formula, space group, theory, average distance between Al and its 6 nearest neighbours [Å]
Sc4Al2As5Se, "P1, #1", DFT (PBEsol), 2.658